A C atom (bonded to O and Co, and to O of the surface) of intact adsorbed dicobalt hexacarbonyl tert-butylacetylene on clean monoclinic HfO2(-111) surface (adsorbate coverage of 0.76 per nm²) was studied in r2SCAN+rVV10 (remark: at best metastable, as a reacted form is lower), where its internuclear distance of the carbon-oxygen bond equals 1.27 angstrom, its internuclear distance of the carbon-cobalt bond equals 1.92 angstrom, its adsorbate–surface C–O bond length equals 1.32 angstrom and its height above the topmost non-hydrogen atom of the adsorbate-free surface equals 1.3 angstrom. Within r2SCAN+rVV10, a C atom (in a molecule with no bond to the surface; bonded to O and 2 C; one of 2 alike) of intact adsorbed 2,2,6,6-tetramethyl-3,5-heptanedione (enol) on TMS-functionalized α-cristobalite SiO2(101) with 2.4 O-TMS and 2.4 OH per nm² (adsorbate coverage of 0.61 per nm²) (remark: one of several forms of this termination) is found to have an internuclear distance of the carbon-oxygen bond of 1.32 angstrom, a C-C bond length (min) of 1.37 angstrom, a longest C–C bond of 1.51 angstrom and a height above the topmost non-hydrogen atom of the adsorbate-free surface of 1.2 angstrom. The La–C complex (La_{Zr}–C_{O}) in HZO (HfZrO4) [Pc] (orthorhombic (polar), (001) planes occupied alternately by Hf and Zr, defect charge -1, O site with CN = 4, C1 local symmetry) was studied in PBEsol at r2SCAN's lattice, where its bond length r(C–O) in the defect centre equals 1.536 angstrom. A C atom (in C5H7O2; bonded to O and 2 C; one of 2 alike) of reacted acetylacetone (enol) (split into C5H7O2 (on Ga) and H (on O)) on hydroxyl-terminated beta-Ga2O3 (010) surface carrying 5.8 OH/nm² at terminal sites and 5.8 OH/nm² at bridging sites (adsorbate coverage of 0.73 per nm²) was studied in r2SCAN+rVV10 (remark: other products may be lower), where its internuclear distance of the carbon-oxygen bond equals 1.28 angstrom, its C-C bond length (min) equals 1.41 angstrom, its longest C–C bond equals 1.50 angstrom and its height above the topmost non-hydrogen atom of the adsorbate-free surface equals 1.0 angstrom. A C atom (bonded to O and 2 C; one of 2 alike) of intact adsorbed acetylacetone (enol) on clean (1-102) face of Al2O3 in the alpha phase (adsorbate coverage of 0.82 per nm²) was studied in r2SCAN+rVV10 (remark: at best metastable, as a reacted form is lower), where its internuclear distance of the carbon-oxygen bond equals 1.36 angstrom, its C-C bond length (min) equals 1.36 angstrom, its longest C–C bond equals 1.47 angstrom and its height above the topmost non-hydrogen atom of the adsorbate-free surface equals 2.5 angstrom. Within r2SCAN+rVV10, a C atom (in C6MoO6; bonded to O and Mo, and to 3 Ta of the surface; one of 4 alike) of reacted Mo(CO)6 (split into C5MoO5 (on Ta) and CO (on Ta)) on bare θ-TaN(0001), ending in Ta (adsorbate coverage of 1.12 per nm²) (remark: the surface is metastable, as it has a lower form; other products may be lower) is found to have an internuclear distance of the carbon-oxygen bond of 1.31 angstrom, an internuclear distance of the carbon-molybdenum bond of 2.40 angstrom, a minimum adsorbate–substrate bond length d(C–Ta) of 2.02 angstrom, a distance from C to the farthest surface Ta atom bonded to it of 2.44 angstrom and a height above the topmost non-hydrogen atom of the adsorbate-free surface of 1.5 angstrom. A C atom (bonded to O and 2 Co; one of 2 alike) of intact adsorbed Co2(CO)8 on pristine Cu(111) (adsorbate coverage of 1.14 per nm²) was studied in r2SCAN+rVV10 (remark: at best metastable, as a reacted form is lower), where its internuclear distance of the carbon-oxygen bond equals 1.17 angstrom, its shortest C–Co bond equals 1.93 angstrom, its longest C–Co bond length equals 1.98 angstrom and its height above the topmost non-hydrogen atom of the adsorbate-free surface equals 2.6 angstrom.